Simulation summary

## perovskite-type RbNbO$_3$ (space group Amm2, no. 38)
GGA-PBE results
calculated band-gap energy: 2.21 eV

## Fe$_2$CoNi$_2$ (space group I4mm, no. 107)
GGA-PBEsol results
remark: doubtful
ΔE$_f$: 0.02 eV per atom

## Hg2WO4, sheet
r2SCAN meta-GGA results
EA: 3.66 eV

## PtNiCu$_2$Al$_4$ (space group Pmmm, no. 47), ε$_{biax}$ = -3% in the (001) plane, all other strains zero
DFT-LDA results
electronic DOS in a window of about ±0.2 eV centered on the Fermi energy: 0.239 states/eV per atom